Computed values

PBEsol on r²SCAN+rVV10 geometries predicts that a free-standing (-111) film of 6 cation layers cut from monoclinic (P21/c) ZrO2 (bare, doped with 1 Ge for Zr per 44 Å² cell, dopants in the second cation layer) (remark: not checked against measurements) has a solution energy (rutile GeO2 consumed, monoclinic ZrO2 formed) of 0.971 eV per Ge and a doping-induced shift of the dopant-side vacuum level relative to the far-side vacuum level of -0.07 eV.